Computed values

## ZnPt8La3 (space group Cm), neutral platinum-on-lanthanum antisite defect (next to 1 La, 12 Pt and 3 Zn), supercell size: 36 atoms
DFT-HSE06 results
electronic density of states near the Fermi level (within about 0.4 eV): 0.386 states/eV per atom

## Zn5Au2Ir (space group C2/m), neutral interstitial boron, supercell size: 32 atoms
DFT-PBEsol results
electronic density of states near the Fermi level (within about 0.4 eV): 0.280 states/eV per atom

## LaIr4B4 (space group P42/n), neutral B vacancy, 36-atom cell
r2SCAN+SOC results
electronic density of states near the Fermi level (within about 0.4 eV): 0.353 states/eV per atom

## CaSiO3 (space group Cmcm)
WC results
formation energy: -3.02 eV atom⁻¹
observed: CaSiO3 (phase not stated): formation enthalpy = -1634 kJ/mol

## Al2SrAs2 (space group P63/mmc), (11-20) surface plane, d_slab = 4.0 Å
PBEsol+D3(BJ) results
remark: doubtful: it includes the strain energy of another functional's geometry
surface energy σ: 0.94 J m-2

## Rb2PtH6 (space group Fm-3m), (110) surface, 8.9 Å film
DFT-r2SCAN results
CBM depth below vacuum: 1.38 eV

## RbCuO2 (space group Cmcm), (100) surface, 12.1 Å film
vdW-DF3-opt2 results
E_vac − E_VBM: 3.72 eV

## AuK5O2Te (space group P4/mmm), neutral tellurium vacancy, 36-atom supercell, referenced to the pure elements
DFT-PBEsol results
formation energy: 3.67 eV

## MgZn3In4As4Se4 (space group R3m)
PET-OMat-S (machine-learned potential) results
bulk elastic modulus: 49 GPa

## Ti5Cu3Al2 (space group P3m1), neutral Al-on-Ti antisite (site 4 of 5), 40-atom cell
DFT-HSE06 results
electronic density of states near the Fermi level (within about 0.4 eV): 0.513 states/eV per atom

## Sn2Al3ZnCa3 (space group P-62m)
DFT (LDA) results
calculated energy gap: 0.00 eV

## TiP2O6F2 (space group P-3), sheet, 1 layer
HSE06+D3 results
CBM depth below vacuum: 4.74 eV

## Ni3La2Si2 (space group C2/m), (001) surface plane, d_slab = 11.9 Å
r2SCAN+rVV10 results
WF: 3.79 eV

## Ga8Cu4Y (space group C2/m)
DFT-r2SCAN results
unit-cell parameter a: 10.16 Å
length of lattice vector b: 8.719 Å
length of lattice vector c: 5.216 Å

## LiNaSeO4 (space group I-4), nitrogen substitutional on oxygen, 25% N doping
DFT-PBEsol results
total magnetic moment per cell: 1 Bohr magnetons
largest local spin magnetic moment μ_spin: 0.532 Bohr magnetons

## BiSe2 (space group P-1), tin substitutional on bismuth, substitution level 1/12
rVV10 results
unit-cell parameter a: 4.222 Å
length of lattice vector b: 5.838 Å
length of lattice vector c: 7.911 Å
⟨d_NN⟩ (dopant site, 7-fold coordination): 3.087 Å
volume change per atom: -0.503 %

## Al5Ni2CoRu2 (space group P4mm), neutral nickel vacancy (14-fold site), 40-atom supercell, referenced to the pure elements
DFT (LDA) results
remark: doubtful: it includes the strain energy of another functional's geometry
formation energy: 1.66 eV

## Bi2ZnF12 (space group P-1), two-dimensional crystal, 1L
DFT (LDA) results
E_vac − E_VBM: 10.87 eV

## B1 CdO, arsenic substitutional on oxygen, 3.7% As doping
DFT-r2SCAN results
unit-cell parameter a: 4.747 Å
⟨d_NN⟩ (dopant site, 6-fold coordination): 2.561 Å
volume change per atom: 2.620 %

## PtRh3 (space group I4/mmm)
DFT-r2SCAN results
unit-cell parameter a: 3.833 Å
length of lattice vector c: 7.678 Å
mass per unit volume: 14.83 g/cm³
average distance from each atom to its closest neighbor: 2.710 Å
minimum distance between any two atoms: 2.710 Å

## NbZr2Si2 (space group P4/mbm), neutral interstitial hydrogen, supercell size: 30 atoms
OFR2 results
electronic density of states near the Fermi level (within about 0.4 eV): 0.429 states/eV per atom

## Chevrel-phase Mo3S4
PBE0-1/3 results
calculated widest band gap in the vicinity of the Fermi level: 0.723 eV
observed: band gap = 0 eV (Mo6PbS8 type, a metal, no gap)

## CuAgSr (space group I-4m2), manganese substitutional on copper, substitution level 1/10
DFT-r2SCAN results
unit-cell parameter a: 4.354 Å
length of lattice vector c: 15.82 Å
⟨d_NN⟩ (dopant site, 3-fold coordination): 2.569 Å
volume change per atom: 1.314 %

## Bi2Sn2KRb (space group P3m1)
DFT-HSE06 results
calculated energy of the lowest unoccupied state relative to the highest occupied state: 0.169 eV

## ZnNiPtHf (space group I-4m2), neutral hafnium-on-platinum antisite defect, supercell size: 32 atoms
rVV10 results
electronic density of states near the Fermi level (within about 0.4 eV): 0.554 states/eV per atom

## CuPt7Ca2P3 (space group I-4m2), neutral native copper interstitial, 26-atom supercell, referenced to the pure elements
r2SCAN+SOC results
remark: doubtful: it includes the strain energy of another functional's geometry
formation energy: 0.62 eV

## InAu (space group P63/mmc), lead substitutional on indium, substitution level 1/16
SevenNet-l3i5 (machine-learned potential) results
substitution energy: 0.32 eV

## Cu2NbZr3 (space group P4/mmm), (110) surface plane, d_slab = 9.3 Å
r2SCAN+D3(BJ)-ATM results
electronic density of states near the Fermi level (within about 0.2 eV): 1.155 states/eV per atom

## GaPtGe (space group F-43m)
r2SCAN+SOC results
formation energy: -0.47 eV atom⁻¹

## YRh2Sn (space group P63/mmc)
DFT-PBEsol results
second-order elastic constant C33: 162.8 GPa
second-order elastic constant C44: 40.15 GPa
Poisson's ratio (Hill): 0.350
longitudinal wave velocity of the polycrystalline aggregate: 4.586 km s⁻¹
shear sound speed (polycrystalline): 2.200 km s⁻¹
Debye temperature from elastic constants: 276.6 K

## NiCu11Sn4 (space group Pmm2), neutral C interstitial, 32-atom cell
HISS results
electronic density of states near the Fermi level (within about 0.4 eV): 0.190 states/eV per atom

## Mo15Ta (space group Pm-3m), neutral molybdenum vacancy (site 1 of 4), supercell of 32 atoms, under tantalum-rich conditions
DFT-PBEsol results
formation energy: 3.44 eV